Calculated properties

crystal & case & theory & remark & result \\
\hline
O-O-bond-conserving cleavage of the Si-N bond of Si(NHSiH$_3$)$_2$(OH)-NHSiH$_3$ by H$_2$O$_2$ in water (cluster model of silicon nitride) & with 3 extra explicit water molecules and 1 M etchant, via an associative route & PBE0-D3(BJ)/SMD//B3LYP-D4 & this method missed its lab check & ΔG$_{RC}$ relative to isolated reactants (T = 25 °C) 16.2 kJ/mol; Gibbs free energy of the first transition state (Si-O bond formation) relative to the separated reactants at 25 °C 92.8 kJ/mol; ΔG$_{IM}$ relative to the sum of the isolated reactants (adduct intermediate, T = 25 °C) 42.6 kJ/mol; Gibbs energy of the Si–N cleavage transition state (TS2) at 25 °C measured from the reactants at infinite separation 45.9 kJ/mol; G(product complex) − G(separated reactants) at 25 °C 3.7 kJ/mol \\
Ti-N bond breaking at the oxidized surface of titanium nitride (modeled by the cluster TiF$_3$-NH$_2$) by an aqueous F⁻ etchant & 3 additional explicit H₂O, etchant at 1 mol L⁻¹, path starting with binding of the new group at the metal center & r2SCAN-D4/SMD//B3LYP-D4 & this method missed its lab check; includes the metal's uptake of water; the metal may hold too few waters & ΔG$_{RC}$ relative to isolated reactants (T = 25 °C) -106.7 kJ/mol \\
the aqueous cleavage of the Si-O bond of Si(CH3)(OH)2-OSi(OH)3 (a cluster model of a low-k organosilicate) by HF2⁻ & 3 further explicit waters, etchant at 1 mol/L, associative path & ωB97M-V/SMD//B3LYP-D4 & this method missed its lab check & ΔG$_{RC}$ relative to isolated reactants (T = 25 °C) -2.8 kJ/mol \\
HBr-induced splitting of Zn(OH)(H$_2$O)$_2$-TeH (ZnTe model cluster) at its Zn–Te bond under aqueous conditions & 3 additional explicit water molecules, 1 M preassociated etchant, incoming ligand binds to the metal first & ωB97M-V/SMD//B3LYP-D4 & this method missed its lab check; includes the metal's uptake of water; the metal may hold too few waters & ΔG$_{RC}$ relative to isolated reactants (T = 25 °C) -59.1 kJ/mol; Gibbs free energy of the first transition state (Zn-Br bond formation) relative to the separated reactants at 25 °C -48.0 kJ/mol; ΔG(INT) relative to isolated reactants (bond unbroken, new metal-bound group other than H₂O, T = 25 °C) -76.5 kJ/mol; Gibbs energy of the Zn–Te cleavage transition state (TS2) at 25 °C measured from the reactants at infinite separation -32.4 kJ/mol; G(product complex) − G(separated reactants) at 25 °C -42.8 kJ/mol \\
H$_3$PO$_4$-mediated Si–O bond hydrolysis in Si(OSiH$_3$)(OH)$_2$–OH (SiO$_2$ cluster model) in water & with 3 extra explicit water molecules and 1 M etchant, via an associative route & r2SCAN-D4/SMD//B3LYP-D4 & this method missed its lab check & ΔG$_{RC}$ relative to isolated reactants (T = 25 °C) 9.2 kJ/mol; ΔG$_{IM}$ relative to the sum of the isolated reactants (adduct intermediate, T = 25 °C) 71.5 kJ/mol; G(product complex) − G(separated reactants) at 25 °C 13.3 kJ/mol \\
H$_3$PO$_4$(aq) cleavage of Si-O in Si(C$_6$H$_5$)(OH)$_2$-OSiH$_3$, a model cluster for a low-k film or a monolayer of silane & with 3 extra explicit water molecules and 1 M etchant, via an associative route & LC-ωPBE-D3(BJ)/SMD//B3LYP-D4 & this method missed its lab check & ΔG$_{RC}$ relative to isolated reactants (T = 25 °C) 14.6 kJ/mol; Gibbs free energy of the first intermediate (adduct) relative to the separated reactants at 25 °C 51.0 kJ/mol; TS2 free energy referenced to the free reactants (H-transfer step, T = 25 °C) 60.0 kJ/mol; Gibbs free energy change from the separated reactants to the second intermediate, an adduct, at 25 °C 55.6 kJ/mol; Gibbs free energy of TS3 (Si-O bond cleavage) relative to the separated reactants at 25 °C 64.2 kJ/mol; G(product complex) − G(separated reactants) at 25 °C 19.0 kJ/mol \\
aqueous Sn(OH)$_3$-OSn(OH)$_3$ + HF + H$_3$O⁺ reaction (Sn–O cleavage, SnO$_2$ cluster model) & 3 additional explicit water molecules, 1 M preassociated etchant, incoming ligand binds to the metal first & ωB97M-V/C-PCM//B3LYP-D4 & this method missed its lab check; includes the metal's uptake of water; the metal may hold too few waters; forms with a further bridge, which can be much lower, were left out & ΔG$_{RC}$ relative to isolated reactants (T = 25 °C) -121.1 kJ/mol; first transition-state Gibbs energy referenced to infinitely separated reactants (tin–fluorine bond formation and 2 hydrogen transfers, 25 °C) -85.7 kJ/mol; G(product complex) − G(separated reactants) at 25 °C -146.3 kJ/mol \\
Sc–N bond scission in ScCl$_2$(H$_2$O)-NHSc(OH)$_2$(H$_2$O), a molecular model of ScN, via acidic hydrolysis with H$_3$O⁺ in water & 3 extra explicit H2O, [etchant] = 1 M, hydrolysis pathway & ωB97M-V/C-PCM//B3LYP-D4 & this method missed its lab check; includes the metal's uptake of water; the metal may hold too few waters; forms with a further bridge, which can be much lower, were left out & ΔG$_{RC}$ relative to isolated reactants (T = 25 °C) -173.7 kJ/mol; Gibbs energy of the transition state relative to the separated reactants (Sc-N breaks and 2 H transfers, 25 °C) -101.3 kJ/mol; G(product complex) − G(separated reactants) at 25 °C -213.1 kJ/mol \\
the aqueous cleavage of the Ge-H bond of Ge(SiH3)3-H (a cluster model of SiGe) by OH⁻ with N(CH3)4⁺ & 3 further explicit waters, etchant at 1 mol/L, its parts already together, direct path with no adduct & LC-ωPBE-D3(BJ)/SMD//B3LYP-D4 & this method missed its lab check & ΔG$_{RC}$ relative to isolated reactants (T = 25 °C) 27.0 kJ/mol; Gibbs free energy of the intermediate (bond cleaved, new group on the central atom) relative to the separated reactants at 25 °C 120.1 kJ/mol; G(product complex) − G(separated reactants) at 25 °C 25.5 kJ/mol \\
the aqueous cleavage of the Si-H bond of Si(SiH3)3-H (a cluster model of silicon) by HF & no further explicit waters, etchant at 1 mol/L, direct path with no adduct & ωB97M-V/C-PCM//B3LYP-D4 & this method missed its lab check & ΔG$_{RC}$ relative to isolated reactants (T = 25 °C) 21.8 kJ/mol; activation free energy ΔG‡ for Si–H scission with Si–F bond formation and H transfer at 25 °C (referenced to infinitely separated reactants) 179.3 kJ/mol; G(product complex) − G(separated reactants) at 25 °C -57.3 kJ/mol \\
Si–Ge bond-breaking reaction in the etching of SiGe by aqueous HF$_2$⁻ with NH$_4$⁺, modeled by the SiH$_2$(OH)-GeH$_3$ cluster & associative mechanism, 3 additional explicit waters, preformed etchant complex at 1 mol/L & LC-ωPBE-D3(BJ)/SMD//B3LYP-D4 & this method missed its lab check & ΔG$_{RC}$ relative to isolated reactants (T = 25 °C) 20.3 kJ/mol; first transition-state Gibbs energy referenced to infinitely separated reactants (silicon–fluorine bond formation and 2 hydrogen transfers, 25 °C) 52.6 kJ/mol; Gibbs free energy of the first intermediate (adduct) relative to the separated reactants at 25 °C 40.0 kJ/mol; Gibbs energy of the Si–Ge cleavage transition state (TS2) at 25 °C measured from the reactants at infinite separation 70.0 kJ/mol; relative Gibbs energy ΔG of INT2 (bond cleaved, incoming group bound to the central atom, 25 °C, separated reactants as zero) 60.1 kJ/mol; G$_{rel}$ of the 3rd TS (3 H transfers, T = 25 °C, separated reactants as reference) 57.3 kJ/mol \\
In–As bond scission in In(OH)$_2$(H$_2$O)-AsH$_2$, a molecular model of InAs, via acidic hydrolysis with H$_3$O⁺ in water & 1 explicit waters beyond the reactants, c(etchant) = 1 mol/L, hydrolysis & r2SCAN-D4/SMD//B3LYP-D4 & this method missed its lab check; includes the metal's uptake of water; the metal may hold too few waters; with so few waters the separated reactants lie too high, so the etchant seems too reactive & ΔG$_{RC}$ relative to isolated reactants (T = 25 °C) -53.9 kJ/mol; Gibbs energy of TS1 with respect to the separated reactants at 25 °C, step with 3 H transfers 45.8 kJ/mol; relative Gibbs free energy of the intermediate at 25 °C (bond not yet cleaved, nothing new on the metal centre apart from water, separated reactants = 0) -4.0 kJ/mol; G(product complex) − G(separated reactants) at 25 °C 12.0 kJ/mol \\
the aqueous cleavage of the Ge-Ge bond of Ge(OGeH3)3-GeH3 (a cluster model of germanium under its native oxide) by HF & 3 further explicit waters, etchant at 1 mol/L, associative path & LC-ωPBE-D3(BJ)/SMD//B3LYP-D4 & this method missed its lab check & ΔG$_{RC}$ relative to isolated reactants (T = 25 °C) 15.9 kJ/mol; first transition-state Gibbs energy referenced to infinitely separated reactants (germanium–fluorine bond formation and 2 hydrogen transfers, 25 °C) 50.7 kJ/mol; Gibbs free energy of the first intermediate (adduct) relative to the separated reactants at 25 °C 53.8 kJ/mol; free energy of the second transition state (Ge–Ge bond breaking) with respect to the isolated reactants at 25 °C 171.1 kJ/mol; relative Gibbs energy ΔG of INT2 (bond cleaved, incoming group bound to the central atom, 25 °C, separated reactants as zero) 154.7 kJ/mol; G$_{rel}$ of the 3rd TS (2 H transfers, T = 25 °C, separated reactants as reference) 150.9 kJ/mol \\
cleavage of the Si–H bond in Si(SiH$_3$)$_3$-H (Si cluster model) by aqueous OH⁻ & with 4 extra explicit water molecules and 1 M etchant, via an associative route & PBE0-D3(BJ)/SMD//B3LYP-D4 & this method missed its lab check & ΔG$_{RC}$ relative to isolated reactants (T = 25 °C) 28.6 kJ/mol; Gibbs free energy of the first transition state (Si-O bond formation) relative to the separated reactants at 25 °C 56.1 kJ/mol; ΔG$_{IM}$ relative to the sum of the isolated reactants (adduct intermediate, T = 25 °C) 43.8 kJ/mol; Gibbs energy change from the separated reactants to transition state 2 (Si–H bond scission accompanied by hydrogen transfer) at 25 °C 70.8 kJ/mol; G(product complex) − G(separated reactants) at 25 °C -42.4 kJ/mol \\
Si-H bond oxidation by H$_2$O$_2$ together with F⁻ in water, with the Si(SiH$_3$)(OH)$_2$-H cluster representing silicon & 3 extra explicit H2O, preassociated etchant at 1 mol/L, multistep oxidation & DLPNO-CCSD(T)/CBS//B3LYP-D4 plus ωB97M-V/SMD solvation & this method missed its lab check & ΔG$_{RC}$ relative to isolated reactants (T = 25 °C) 8.3 kJ/mol; first transition-state Gibbs energy referenced to infinitely separated reactants (silicon–oxygen bond formation and 2 hydrogen transfers, 25 °C) 88.6 kJ/mol; ΔG$_{IM}$ relative to the sum of the isolated reactants (adduct intermediate, T = 25 °C) 42.2 kJ/mol; relative free energy of the second TS (reference: separated reactants), H–O bond forming as the Si–H and O–O bonds break, with 2 H transfers, 25 °C 92.3 kJ/mol; G(product complex) − G(separated reactants) at 25 °C -445.0 kJ/mol \\
aqueous-phase In–O bond scission in the In$_2$O$_3$ cluster model In(OH)$_2$(H$_2$O)-OIn(OH)$_2$(H$_2$O) by CH3COOH & 3 additional explicit H₂O, etchant at 1 mol L⁻¹, path starting with binding of the new group at the metal center & LC-ωPBE-D3(BJ)/SMD//B3LYP-D4 & this method missed its lab check; includes the metal's uptake of water; the metal may hold too few waters; forms with a further bridge, which can be much lower, were left out & ΔG$_{RC}$ relative to isolated reactants (T = 25 °C) -66.9 kJ/mol; ΔG of the first intermediate (bond unbroken, new non-aqua ligand on the metal) vs. separated reactants at 25 °C -82.9 kJ/mol; Gibbs energy of the In–O bond-forming transition state (TS2) at 25 °C measured from the reactants at infinite separation -62.4 kJ/mol; ΔG(IM2) relative to isolated reactants (bond unbroken, new metal-bound group other than H₂O, T = 25 °C) -88.2 kJ/mol; Gibbs free energy of TS3 (In-O bond cleavage) relative to the separated reactants at 25 °C -48.7 kJ/mol \\
reaction GeH(GeH$_3$)$_2$-GeH$_3$ + NH$_2$O⁻ (Ge-Ge cleavage, aqueous, Ge cluster model) & 3 more waters included explicitly, 1 mol dm⁻³ etchant, proceeds directly with no adduct & PBE0-D3(BJ)/SMD//B3LYP-D4 & this method missed its lab check & ΔG$_{RC}$ relative to isolated reactants (T = 25 °C) 25.4 kJ/mol; Gibbs free energy of the intermediate (bond cleaved, new group on the central atom) relative to the separated reactants at 25 °C 87.3 kJ/mol; TS2 free energy referenced to the free reactants (H-transfer step, T = 25 °C) 128.7 kJ/mol; G(product complex) − G(separated reactants) at 25 °C 63.7 kJ/mol \\
Si–O bond cleavage in SiF$_3$-OZr(OH)$_3$ (zirconium silicate cluster model) by HF$_2$⁻ in aqueous solution & with 3 extra explicit water molecules and 1 M etchant, via an associative route & LC-ωPBE-D3(BJ)/SMD//B3LYP-D4 & this method missed its lab check; includes the metal's uptake of water; the metal may hold too few waters; forms with a further bridge, which can be much lower, were left out & ΔG$_{RC}$ relative to isolated reactants (T = 25 °C) -33.5 kJ/mol; Gibbs free energy of the first transition state (Si-F bond formation) relative to the separated reactants at 25 °C -24.8 kJ/mol; Gibbs free energy of the first intermediate (adduct) relative to the separated reactants at 25 °C -61.7 kJ/mol; TS2 free energy referenced to the free reactants (H-transfer step, T = 25 °C) -33.0 kJ/mol; Gibbs free energy change from the separated reactants to the second intermediate, an adduct, at 25 °C -44.3 kJ/mol; relative Gibbs energy of the third transition state (Si-F bond formation, 25 °C, separated reactants = 0) -22.7 kJ/mol \\
HCl-induced splitting of Zn(OH)(H$_2$O)$_2$-SH (ZnS model cluster) at its Zn–S bond under aqueous conditions & 3 additional explicit water molecules, 1 M preassociated etchant, incoming ligand binds to the metal first & LC-ωPBE-D3(BJ)/SMD//B3LYP-D4 & this method missed its lab check; includes the metal's uptake of water; the metal may hold too few waters & ΔG$_{RC}$ relative to isolated reactants (T = 25 °C) -62.3 kJ/mol; Gibbs free energy of the first transition state (Zn-Cl bond formation) relative to the separated reactants at 25 °C -40.2 kJ/mol; ΔG(INT) relative to isolated reactants (bond unbroken, new metal-bound group other than H₂O, T = 25 °C) -78.1 kJ/mol; Gibbs energy of the Zn–S cleavage transition state (TS2) at 25 °C measured from the reactants at infinite separation -9.9 kJ/mol; G(product complex) − G(separated reactants) at 25 °C -31.3 kJ/mol \\
F⁻-induced Si–C bond scission in Si(OH)$_3$–CH$_3$ (low-k SiCOH cluster model) in aqueous solution & with 6 extra explicit water molecules and 1 M etchant, via an associative route & LC-ωPBE-D3(BJ)/SMD//B3LYP-D4 & this method missed its lab check & ΔG$_{RC}$ relative to isolated reactants (T = 25 °C) 11.0 kJ/mol; Gibbs free energy of the first transition state (Si-F bond formation) relative to the separated reactants at 25 °C 54.6 kJ/mol; ΔG$_{IM}$ relative to the sum of the isolated reactants (adduct intermediate, T = 25 °C) 50.6 kJ/mol; G$_{rel}$(TS2) at 25 °C (Si–C bond rupture and H transfer, separated reactants = 0) 164.1 kJ/mol; G(product complex) − G(separated reactants) at 25 °C -71.1 kJ/mol \\
the aqueous cleavage of the Si-O bond of Si(CH3)2-O in the ring Si(CH3)2O(SiH2O)2 (a cluster model of a low-k organosilicate) by HF2⁻ & 3 further explicit waters, etchant at 1 mol/L, associative path & ωB97M-V/SMD//B3LYP-D4 & this method missed its lab check & ΔG$_{RC}$ relative to isolated reactants (T = 25 °C) 29.9 kJ/mol; Gibbs free energy of the first transition state (Si-F bond formation) relative to the separated reactants at 25 °C 87.0 kJ/mol; ΔG$_{IM}$ relative to the sum of the isolated reactants (adduct intermediate, T = 25 °C) 64.0 kJ/mol; ΔG$_{TS2}$ (Si-O breaking + H transfer, T = 25 °C, relative to the free reactants) 64.4 kJ/mol; G(product complex) − G(separated reactants) at 25 °C 12.2 kJ/mol \\
reaction of the HF$_2$⁻ anion with SnF$_3$–OSn(OH)$_3$ (model compound for SnO$_2$) that cleaves the Sn–O linkage in water & 3 additional explicit H₂O, etchant at 1 mol L⁻¹, path starting with binding of the new group at the metal center & r2SCAN-D4/SMD//B3LYP-D4 & this method missed its lab check; includes the metal's uptake of water; the metal may hold too few waters; forms with a further bridge, which can be much lower, were left out & ΔG$_{RC}$ relative to isolated reactants (T = 25 °C) -180.3 kJ/mol; ΔG at 25 °C from the separated reactants to the first transition state (Sn–F bond formation with hydrogen transfer) -136.4 kJ/mol; ΔG of the first intermediate (bond unbroken, new non-aqua ligand on the metal) vs. separated reactants at 25 °C -219.0 kJ/mol; Gibbs energy of the second transition state relative to the separated reactants (Sn-F forms, Sn-O breaks and H transfer, 25 °C) -148.6 kJ/mol; ΔG(IM2) relative to isolated reactants (bond unbroken, new metal-bound group other than H₂O, T = 25 °C) -233.8 kJ/mol; Gibbs free energy of TS3 (Sn-O bond cleavage) relative to the separated reactants at 25 °C -153.7 kJ/mol \\
aqueous cleavage of the Si-O bond of SiF3-OAl(OH)3⁻ (a cluster model of a silicate of Al) by F⁻ & with 3 extra explicit water molecules and 1 M etchant, via an associative route & LC-ωPBE-D3(BJ)/SMD//B3LYP-D4 & this method missed its lab check; continuum solvation is poor at so high a charge; includes the metal's uptake of water; the metal may hold too few waters; forms with a further bridge, which can be much lower, were left out & ΔG$_{RC}$ relative to isolated reactants (T = 25 °C) 41.7 kJ/mol; Gibbs free energy of the first intermediate (adduct) relative to the separated reactants at 25 °C 8.9 kJ/mol; Gibbs energy of the Si–O bond-forming transition state (TS2) at 25 °C measured from the reactants at infinite separation 41.1 kJ/mol; Gibbs free energy change from the separated reactants to the second intermediate, an adduct, at 25 °C 29.3 kJ/mol; G$_{rel}$ of the 3rd TS (2 H transfers, T = 25 °C, separated reactants as reference) 49.7 kJ/mol; relative Gibbs energy of intermediate 3 (adduct, 25 °C, separated reactants = 0) 16.5 kJ/mol \\
oxidation of the Ge–Si bond in GeH$_2$(OH)-SiH$_3$ (a cluster model of SiGe) by aqueous H$_2$O$_2$ in the presence of HF & 3 extra explicit H2O, preassociated etchant at 1 mol/L, multistep oxidation & ωB97M-V/C-PCM//B3LYP-D4 & this method missed its lab check & ΔG$_{RC}$ relative to isolated reactants (T = 25 °C) 15.7 kJ/mol; ΔG of the pre-cleavage intermediate measured from the separated reactants at 25 °C 20.0 kJ/mol; Gibbs energy of the second transition state relative to the separated reactants (Ge-O forms, Si-O forms, Ge-Si breaks, O-O breaks and 2 H transfers, 25 °C) 75.7 kJ/mol; G(product complex) − G(separated reactants) at 25 °C -439.6 kJ/mol \\